single H atom trapped in an O vacancy in low-density amorphous InGaZnO4 (5.53 g cm⁻³), in the 0 charge state, where hydrogen bonds to gallium at 1.66 Å and indium at 2.17 and 2.34 Å and sits 2.54 Å from the nearest oxygen by DFT (r2SCAN) (remark: a learned potential made the glass) -> QB(H) -0.49 e
(3-aminopropyl)triethoxysilane adsorbed on amorphous SiO2 with 4.1 F per nm², coverage 0.69 × 10¹⁴ cm⁻², molecular state by r2SCAN+rVV10 (remark: not checked against measurements; one small patch, and a learned potential made the glass; the surface is metastable, as it has a lower form) -> ΔE_ads (negative means binding) -1.29 eV